Simulation summary

Task: estimate the Meep, on r2SCAN result for FeTa8 [I4/mmm, #139].
Answer: contrast of the mask's dense lines 91.2 % and mask's difference in best focus between two pitches 9.5 nm

Q: What does Meep, on r2SCAN give for Zr2BiO2 [I4/mmm, #139]?
A: The contrast of the mask's dense lines is 95.7 % and the mask's difference in best focus between two pitches is 7.6 nm.

Q: What does Meep, on r2SCAN with the gap of HSE06 give for double perovskite IrZnNd2O6?
A: The contrast of the mask's dense lines is 99.7 % and the mask's difference in best focus between two pitches is 15.2 nm.

Q: What does Meep, on r2SCAN give for BiRhBa [C2/m, #12]?
A: The contrast of the mask's dense lines is 95.2 % and the mask's difference in best focus between two pitches is 8.2 nm.